C2H6N4S (P-1) by r2SCAN+rVV10 → splitting of the top two valence bands 0.00 eV
C12H11NO3 (Pc) by r2SCAN+rVV10 → splitting of the top two valence bands 0.00 eV
Rb2CaHg2Se4 (C2/m) by r2SCAN+rVV10 → splitting of the top two valence bands 0.00 eV
LiGeSe2 (P-1) by r2SCAN → splitting of the top two valence bands 0.02 eV
Nb9O21(PO4) (C2) by r2SCAN → splitting of the top two valence bands 0.00 eV
LiSrB3S6 (Cc) by r2SCAN → splitting of the top two valence bands 0.06 eV
C9H18S2Te (P21) by r2SCAN+rVV10 → splitting of the top two valence bands 0.00 eV
BaNi(PO4)2 (C2/m) by r2SCAN+U → splitting of the top two valence bands 0.01 eV